Crystal, Symmetry, Case, Method, Result, experiment
Ru7Nb2Ta5, "P4/mmm, No. 123", +4.5% biaxial strain in the (001) plane, revPBE, density of electronic states g(E) within roughly 0.4 eV on either side of the Fermi level 1.145 states/eV per atom, -
ZrHf2C2N, "P3m1, No. 156", +1.2% biaxial strain in the (0001) plane, RPBE, density of electronic states g(E) within roughly 0.2 eV on either side of the Fermi level 0.171 states/eV per atom, -
thortveitite-type indium germanate, "C2/m, No. 12", at 1.5 GPa, GLLB-SC, calculated lowest direct bandgap 4.476 eV, In2Ge2O7 (C2/m) at ambient pressure: band gap = 4.43 eV
aluminum tantalate, "C2/m, No. 12", "-3.6% biaxial strain in the (001) plane, other dimensions held", PET-OMAD-S (machine-learned potential), ΔE vs. the undeformed cell 47.92 meV atom⁻¹; mean in-plane normal stress in the tension-positive convention -19.63 GPa, -